DFT results

crystal  symmetry  method  remark  maximum zone-center phonon frequency (no LO-TO splitting) [cm⁻¹]
FeAl3Si2  Pbcn  r²SCAN  without LO-TO splitting  490